Computed values

| compound | case | theory | remark | result |
|---|---|---|---|---|
| Si₀.₅Ge₀.₅(100)-2×1 passivated with one chlorine atom per dimer atom | one impact of a neutral 50 eV Ar atom, impact at θi = 55°, aimed 1.64 Å off Cl lying 2.0 Å above the top and 1.44 Å off Cl lying 1.9 Å above the top, slab held at 0 K, depths counted downward from the highest host atom, negative above it | r2SCAN molecular dynamics | one trajectory, not a mean | projectile depth in the 0.8 fs snapshot -5.21 Å; projectile depth in the 5 fs snapshot -4.84 Å; projectile depth in the 9.2 fs snapshot -4.46 Å; projectile depth in the 13.4 fs snapshot -4.10 Å; projectile depth in the 17.8 fs snapshot -3.75 Å; projectile depth in the 22.3 fs snapshot -3.46 Å |
| fluorinated monoclinic HfO₂(-111) surface with 18.3 F atoms per nm² | one impact of a neutral 50 eV Ar atom, polar angle 0°, incoming line 1.88 Å from F (1.8 Å above top) and 1.18 Å from F (1.2 Å above top), 0 K substrate, depths below the host's highest atom, negative above it | r2SCAN molecular dynamics | one trajectory, not a mean | projectile depth in the 0.8 fs snapshot -4.40 Å; projectile depth in the 5 fs snapshot -3.75 Å; projectile depth in the 9.2 fs snapshot -3.10 Å; projectile depth in the 13.5 fs snapshot -2.45 Å; projectile depth in the 18.3 fs snapshot -1.81 Å; projectile depth in the 23.7 fs snapshot -1.19 Å |